## SnSi2 in P6/mmm, #191, 3 GPa
PET-OMat-S (machine-learned potential) results
relative enthalpy ΔH vs. the Imma polymorph: 203.9 meV per atom